According to optB88-vdW//r2SCAN+rVV10, the reaction BuNH2 → C4H10N* + H* (by C-H scission, on the surface's metal atoms; BuNH2 = butylamine) on clean TiN(100) surface (1.16 nm² cell) (remark: not checked against measurements) has a reaction energy from the separated reactants to the adsorbed products of -0.57 eV. At the rev-vdW-DF2//r2SCAN+rVV10 level, the reaction imidazole → N2C3H3* + H* (by N-H scission, opening one of the surface's Si-O bonds) on amorphous SiO2 film surface with an areal OH density of 4.1/nm² (1.45 nm² cell) (remark: not checked against measurements; one patch of a glass that a learned potential made; the slab has a lower form) shows a reaction energy from the separated reactants to the adsorbed products of -0.05 eV. At the RPBE//rev-vdW-DF2 level, the surface reaction Al(N(CH3)2)2(ads) + TiI4(ads) → Al(N(CH3)2)2I(ads) + TiI3(ads) on Al-terminated γ-TiAl(110) (remark: this method puts whole depositions too far uphill; may include the slab's own magnetism; an adsorbed state has a lower form, perhaps behind a barrier) shows a surface reaction energy ΔE, each adsorbate in its own cell of -1.05 eV. At the rev-vdW-DF2 level, the reaction cyclo[C(CH2CH3)(O)CHCHCHCHCH]* → PhEt* + O* on Ru(0001) (PhEt: ethylbenzene) (remark: not checked against measurements) shows a surface reaction energy ΔE, each adsorbate in its own cell of -1.38 eV. At the RPBE//rev-vdW-DF2 level, the reaction CH3F* → CH3* + F* on Al-terminated Al3Ti(110) (remark: not checked against measurements) shows a surface reaction energy ΔE, each adsorbate in its own cell of -1.76 eV. At the rev-vdW-DF2 level, H2(a) → 2 H(a), HfN(100), Hf/N termination (remark: not checked against measurements; the program warned about an electronic state) shows a surface reaction energy ΔE, each adsorbate in its own cell of -0.57 eV. At the r2SCAN+rVV10 level, the reaction Si-H* + B2H6 → Si-B2H5* + H2 (ligand exchange on a hydrogen-ended surface) on H-terminated Si(100)-(2×1) with one H per dimer atom (1.18 nm² cell) (remark: not checked against measurements; other bonds change too) shows a reaction energy from separated reactants to separated products of 0.01 eV, an energy of reaction from isolated reactants to adsorbed products, before any product desorbs of -0.02 eV and an energy cost of desorbing the gaseous product from the surface of 0.03 eV. At the rev-vdW-DF2//r2SCAN+rVV10 level, the reaction MoCl5 → MoCl4* + Cl* at a full inhibitor layer of benzaldehyde (bound by benzaldehyde → C7H5O* + ½ H2; 2.0 per nm²), less one molecule per cell, on bare Mo(110) surface (1.54 nm² cell) (remark: not checked against measurements; other bonds change too) shows a reaction energy from the separated reactants to the adsorbed products of -6.79 eV. At the r2SCAN+rVV10 level, the reaction Si-O + HF → Si-F + H-O of one molecule with one Si-O bond in methyl-terminated OSG (SiCOH) with Me/Si = 1.0 (Si22C22O33H66 cell) (at one 1.64 Å bond picked for a low transition state, with the attacked Si bonded to 2 O and 2 C, and the leaving O to 2 Si at an angle of 137° to the bond) (remark: this method missed its lab check on reaction energies; the glass is a bond-switching model) shows a reaction energy relative to the gas-phase molecule and the pristine glass (negative = exothermic) of -0.30 eV. According to RPBE//rev-vdW-DF2, the surface dissociation step CH3NHCHCH2* + * → CH3NHCCH2* + H* on Co/Si-terminated CoSi(100) (remark: not checked against measurements) has a surface reaction energy ΔE, each adsorbate in its own cell of 0.40 eV. According to optB88-vdW//rev-vdW-DF2, dissociation of adsorbed PF2 into PF* and F* on Si-terminated Mo3Si(110) (remark: not checked against measurements) has a surface reaction energy ΔE, each adsorbate in its own cell of -0.71 eV. According to PBE0-D3(BJ) on r2SCAN+rVV10 geometries, the reaction Si-N + HBr → Si-Br + H-N of one molecule with one Si-N bond in Si2N2O with an amorphous structure (at one 1.76 Å bond picked as typical, with the attacked Si bonded to 1 O and 3 N, and the leaving N to 3 Si at angles of 134° and 139° to the bond) (remark: the same calculation in r2SCAN+rVV10 missed its lab check on reaction energies; a learned potential made the glass; the molecule splits at another bond first) has a reaction energy relative to the gas-phase molecule and the pristine glass (negative = exothermic) of 1.67 eV. At the r2SCAN+rVV10 level, the reaction Si-O + HF → Si-F + H-O of one molecule with one Si-O bond in organosilica glass (SiCOH) with Si:CH3 = 3:2 (model composition Si27C18O45H54) (at one 1.63 Å bond picked as typical, with the attacked Si bonded to 3 O and 1 C, and the leaving O to 2 Si at an angle of 148° to the bond) (remark: this method missed its lab check on reaction energies; the glass is a bond-switching model) shows a reaction energy relative to the gas-phase molecule and the pristine glass (negative = exothermic) of -0.41 eV. According to RPBE//rev-vdW-DF2, the surface dissociation step N(CH3)3* + * → CH3N(CH2)CH3* + H* on Al/Ni-terminated NiAl(110) (remark: not checked against measurements) has a surface reaction energy ΔE, each adsorbate in its own cell of 0.74 eV. According to optB88-vdW//rev-vdW-DF2, the reaction CH4* → CH3* + H* on Si-terminated ZrSi2(021) (axes c < a < b) (remark: not checked against measurements) has a surface reaction energy ΔE, each adsorbate in its own cell of -0.72 eV. At the RPBE//rev-vdW-DF2 level, the reaction cyclo[CCHCH(O)CH2CH2CH]* → cyclo[CCCH2CH2CH(O)CH]* + H* on W(110) (remark: not checked against measurements) shows a surface reaction energy ΔE, each adsorbate in its own cell of -0.91 eV. At the rev-vdW-DF2 level, the dissociation of adsorbed SiH2Cl2 into adsorbed SiHCl2 and adsorbed H on the Ru/Si-terminated (110) surface of CsCl-type RuSi (remark: not checked against measurements) shows a surface reaction energy ΔE, each adsorbate in its own cell of -0.05 eV. According to r2SCAN+rVV10//rev-vdW-DF2, the surface reaction CHCHCHCHCCHC_ads → CCHCHCHCCHC_ads + H_ads on single-crystal Ir(111) (remark: not checked against measurements) has a surface reaction energy ΔE, each adsorbate in its own cell of -0.26 eV. At the optB88-vdW//rev-vdW-DF2 level, H2* → 2 H* on CO-precovered Rh(111) (9.9 CO/nm²) (1.01 nm² cell) (remark: not checked against measurements) shows a surface reaction energy ΔE, each adsorbate in its own cell of -0.49 eV. According to r2SCAN+rVV10//rev-vdW-DF2, decomposition of adsorbed CCC to adsorbed C2 and adsorbed atomic carbon on Al/Sc-terminated Al3Sc(111) (remark: not checked against measurements; an adsorbed atom has sunk below the surface; the surface itself rearranges) has a surface reaction energy ΔE, each adsorbate in its own cell of -0.61 eV. At the rev-vdW-DF2 level, the surface reaction Si2H6_ads → SiH3SiH2_ads + H_ads on single-crystal Cu(111) (remark: not checked against measurements; an adsorbate has partly split) shows a surface reaction energy ΔE, each adsorbate in its own cell of -0.14 eV. At the RPBE//rev-vdW-DF2 level, the reaction cyclo[CH(SiH3)CHCHCHCH]* → (Cp)* + SiH3* on Si-terminated NiSi2(111) (remark: not checked against measurements) shows a surface reaction energy ΔE, each adsorbate in its own cell of -0.23 eV. At the rev-vdW-DF2 level, the reaction AlCpCl* → AlCl* + (Cp)* on Al-terminated θ-CuAl2(001) (remark: this method puts whole depositions too far uphill) shows a surface reaction energy ΔE, each adsorbate in its own cell of 0.04 eV. According to optB88-vdW//rev-vdW-DF2, CH3C(O)NCH* + O* -> CH3C(O)NC* + OH* on Co (0001) (remark: not checked against measurements) has a surface reaction energy ΔE, each adsorbate in its own cell of 0.00 eV.